Q: What does HSE06 give for V4N3 (space group I4/mmm)?
A: The density of states N(E) averaged over approximately EF ± 0.2 eV is 0.380 states/eV per atom.

Task: estimate the MS0 result for a neutral H interstitial in HfI4 (space group P-1) (30-atom cell, Hf-rich) (remark: doubtful: it includes the strain energy of another functional's geometry).
Answer: formation energy E_f 1.87 eV

Task: estimate the r2SCAN result for a (010) surface slab of SnTa5 (thickness ≈ 14 Å, indexed as {110} in the underlying cubic cell, Nb substituted for the outermost Ta).
Answer: density of states N(E) averaged over approximately EF ± 0.2 eV 0.950 states/eV per atom

Task: estimate the HISS result for a free-standing 2D crystal of Sn3TaS6Se2 (space group Pm) (1-layer-thick film) (remark: doubtful).
Answer: work function 5.47 eV

Task: estimate the HSE06 result for In2La6NO (space group Fm-3m).
Answer: density of states N(E) averaged over approximately EF ± 0.4 eV 0.401 states/eV per atom

Q: What does r²SCAN+SOC give for a TcP3(0 1 0) slab (space group Pnma) (film 4.6 angstroms in thickness) (remark: doubtful: it includes the strain energy of another functional's geometry)?
A: The surface energy γ is 1.59 J m-2.

Task: estimate the HISS+SOC result for a ZnRh2Ta(1 0 0) slab (space group I4/mmm) (film 10.2 angstroms in thickness).
Answer: work function 4.53 eV

Q: What does MACE-MPA-0 (machine-learned potential) give for S substituting for Sb in Ga5AlAs5Sb (space group Cm) (1 in 4)?
A: The energy of substitution is -0.74 eV.